Simulation summary

Compound	Symmetry	Theory	Result
LaRh2B2	I4/mmm	DFT-r2SCAN	imaginary dielectric function ε2 (interband only) at 3 eV 13; imaginary dielectric function ε2 (interband only) at 5 eV 8.7
Sc4CoPt2	R-3m	DFT-r2SCAN	per-atom electron population of the occupied Sc(3d) states 1.8; normalized first moment of the occupied Sc 3d projected density of states about EF -2.20 eV; per-atom electron population of the occupied Co(3d) states 7.9; normalized first moment of the occupied Co 3d projected density of states about EF -1.80 eV; per-atom electron population of the occupied Pt(5d) states 8.9; normalized first moment of the occupied Pt 5d projected density of states about EF -4.07 eV
Na2Pa2HfSe6	C2/m	r2SCAN+rVV10	Hf quadrupolar coupling magnitude 427 MHz; highest Hf NQR frequency 86.0 MHz
NbRh4Pt2	P1	DFT-r2SCAN	Drude plasma frequency 2.48 eV; Fermi velocity vF (rms) 1.72 ×10⁵ m/s; bulk resistivity × electron mean free path 15.7 ×10⁻¹⁶ Ω m²; lowest Drude plasma frequency 2.26 eV; ħω_p (max) 2.69 eV; resistivity–mean free path product along the best axis 13.6 ×10⁻¹⁶ Ω m²
Sr2HfO4	P42/ncm	r2SCAN + SOC	r2SCAN Eg w/ SOC 4.37 eV
AcGaS3	C2/m	r2SCAN+rVV10	avg. Bader charge (Ga) 1.32 e; avg. Bader charge (Ac) 2.13 e; avg. Bader charge (S) -1.15 e
Er2Rh3Si	R-3m	DFT-r2SCAN	Drude plasma frequency 4.55 eV; Fermi velocity vF (rms) 5.23 ×10⁵ m/s; bulk resistivity × electron mean free path 13.3 ×10⁻¹⁶ Ω m²; lowest Drude plasma frequency 3.53 eV; ħω_p (max) 6.10 eV; resistivity–mean free path product along the best axis 7.73 ×10⁻¹⁶ Ω m²
Cu2Si	Immm	DFT-r2SCAN	imaginary dielectric function ε2 (interband only) at 0.5 eV 82; imaginary dielectric function ε2 (interband only) at 0.75 eV 69; imaginary dielectric function ε2 (interband only) at 1 eV 49; imaginary dielectric function ε2 (interband only) at 1.25 eV 30; imaginary dielectric function ε2 (interband only) at 1.5 eV 19; imaginary dielectric function ε2 (interband only) at 2 eV 14
Ba3SrGa	P42/mnm	DFT-r2SCAN	calculated VBM–CBM gap 0.0 eV
Hf4ZrIn	C2/m	DFT-r2SCAN	In quadrupolar coupling magnitude 22.1 MHz; highest In NQR frequency 3.58 MHz
Sr4La2Bi3O2	I4/mmm	r2SCAN+rVV10	reflection dip wavelength λ_dip 410 nm; minimum reflectance of the dip 33 %
copper sulfate	Pnma	DFT-r2SCAN	mean Bader basin volume V_Bader of Cu 9.3 Å³; mean Bader basin volume V_Bader of S 3.5 Å³; mean Bader basin volume V_Bader of O 13.8 Å³